1. zinc-blende indium monophosphide, interstitial P (P_{i}), charge 0, spin 1/2, about Cs symmetry: r2SCAN on HSE06 geometries integrated spin density summed over all In sites 0.09 electrons, integrated spin density summed over all P sites 0.92 electrons
2. bixbyite In2O3 [Ia-3], Zn on In's site, charge +1, spin 1, on the In site with 6 O at a mean 2.19 Å, about C2 symmetry: PBEsol on HSE06 geometries (remark: a lower, rearranged state exists) integrated spin density summed over all In sites -0.04 electrons, integrated spin density summed over all O sites 1.99 electrons, integrated spin density summed over all Zn sites 0.04 electrons